First-principles data

When LiBiSi2O6 [R3] is calculated with HSE06, the calculated band gap is 4.83 eV.
We ran SevenNet-0 (machine-learned potential) on Mg2Cd6S7Se [P3m1] and found that its bulk modulus is 50 GPa.
We ran MACE-MPA-0 (machine-learned potential) on LiKSeO4 [I-4m2, no. 119] and found that its formation energy is -0.95 eV/atom.
We ran PBEsol on AgAlTiSe4 [I-4] and found that its calculated band gap is 0.99 eV.
When Pt5SSe8Te [P3m1, no. 156] is calculated with r2SCAN+D3(BJ), the lattice constant a is 3.744 Å, the density is 9.292 g/cm³, the mean distance to the nearest neighbour is 2.517 Å, the shortest distance from Te to its first shell of neighbours is 2.618 Å and the longest distance from Te to its first shell of neighbours is 2.618 Å.
When AlIr6Zr [P4/mmm, no. 123] (+2% uniaxial strain along [001], other dimensions held) is calculated with r2SCAN, the mean distance to the nearest neighbour is 2.732 Å, the shortest distance from Ir to its first shell of neighbours is 2.718 Å and the longest distance from Ir to its first shell of neighbours is 2.830 Å.
When Rb2Ag2HfS4 [C222] is calculated with r2SCAN, the bulk modulus is 25 GPa.
We ran r2SCAN on TiPt2Al4 [R-3m] (+0.75% biaxial strain in the (11-20) plane) and found that its volume is 15.9 Å³/atom.
When Ti4AlSn [P-6m2] is calculated with PBEsol, the density of states within about 0.2 eV of the Fermi level is 1.054 states/eV per atom.
We ran WC on Al2CuRu [P4/mmm, no. 123] and found that its density of states within about 0.2 eV of the Fermi level is 0.303 states/eV per atom, its mean Fermi velocity is 6.534 10⁵ m/s, its shear modulus (Hill average) is 90.88 GPa, its Young's modulus (Hill average) is 231.1 GPa, its elastic constant C11 is 260.5 GPa and its elastic constant C12 is 126.7 GPa.
When Mn2CrGeS6 [R3] (+4.5% uniaxial strain along [0001], other dimensions held) is calculated with SOGGA11, the density of states within about 0.2 eV of the Fermi level is 0.584 states/eV per atom, the spin polarisation near the Fermi level is -64.54 % and the largest spin moment on one atom is 2.444 μB.
When Co2MnGe [Fm-3m, no. 225] (+2% biaxial strain in the (111) plane) is calculated with r2SCAN, the volume is 11.8 Å³/atom.
When CeCs2Br6 [P-3m1, no. 164] is calculated with PBEsol, the volume is 36.5 Å³/atom.
When BaAg2CuF8 [I-4] is calculated with PBEsol, the formation energy is -1.84 eV/atom.
We ran PBEsol on MgGa2GeO6 [R3] and found that its onset of strong absorption (10 per μm) is 4.341 eV, its reflectance at 589 nm is 12.29 %, its refractive index at 589 nm is 2.080, its extinction coefficient at 589 nm is 0.000, its refractive index at 193 nm is 2.443 and its extinction coefficient at 193 nm is 0.531.
When BiTaLi6O8 [Fmm2, no. 42] (-2% uniaxial strain along [010]) is calculated with M06-HF, the calculated band gap is 10.12 eV.
When NbLaP2 [R-3m, no. 166] (on the lattice of LaHfP2) is calculated with LDA, the density of states within about 0.2 eV of the Fermi level is 0.421 states/eV per atom and the mean Fermi velocity is 3.694 10⁵ m/s.
We ran HSE06 on Ag3Pt [Pm-3m, no. 221] (remark: doubtful: the k-mesh, or the interpolation on it, may be too coarse) and found that its density of states within about 0.2 eV of the Fermi level is 0.251 states/eV per atom and its mean Fermi velocity is 11.45 10⁵ m/s.
We ran AM05 on Sn3SeTe2 [P-3m1, no. 164] and found that its volume is 30.1 Å³/atom.
We ran rev-vdW-DF2 on Sn2ZrS4Se2 [C2/m, no. 12] (+1.5% biaxial strain in the (001) plane) and found that its volume is 24.4 Å³/atom.
We ran MACE-MPA-0 (machine-learned potential) on GaY3O [Pm-3m, no. 221] (remark: without LO-TO splitting) and found that its highest zone-center phonon frequency is 378 cm-1.
When AlGaInSb3 [Cm, no. 8] (-1.5% uniaxial strain along [001]) is calculated with r2SCAN, the energy relative to the unstrained cell is 1.167 meV/atom and the uniaxial stress, positive in tension is -0.791 GPa.
When Ag6BiPS6 [R3] is calculated with PET-OMAD-S (machine-learned potential), the formation energy is -0.12 eV/atom.
We ran r2SCAN on In3CdCo4 [P4/mmm, no. 123] and found that its bulk modulus is 149 GPa.